Computed values

According to DFT-HSE06, C18H24CuN2O12 [P-1] has a theoretical least direct gap of 3.11 eV.
At the GW (G0W0@r2SCAN) level, HgAsP [R3m] shows a theoretical least direct gap of 1.99 eV, a quasiparticle weight at valence top of 0.76, a quasiparticle weight at conduction bottom of 0.78, a theoretical band gap with spin-orbit coupling of 1.04 eV and a theoretical least direct gap with spin-orbit coupling of 1.92 eV.
At the r2SCAN+rVV10 level, Rb2Ag2ZrS4 [C222] shows a theoretical least direct gap of 2.73 eV.
According to DFT-r2SCAN, Bi2OF4 [C2/c] has a theoretical least direct gap of 4.99 eV and a theoretical band gap with spin-orbit coupling of 4.13 eV.